When the reaction O-Mg(C5H5)* + N2H4 → O-Mg(NHNH2)* + CpH (co-reactant's ligand exchange; following O-H* + MgCp2 → O-Mg(C5H5)* + CpH; the grafted Mg is bonded to one O and one OH of the surface) on (101) surface of α-cristobalite SiO₂ with 4.9 Q³ silanols per nm² (periodic cell with a 1.63 nm² cross section) is calculated with r2SCAN+rVV10, the ZPE(TS) − ZPE(adsorbed reactants) is -0.14 eV, the ΔZPE‡ relative to the separated reactants is -0.06 eV and the vibrational zero-point contribution to the adsorption energy ΔE_ads in the pre-reaction complex is 0.08 eV.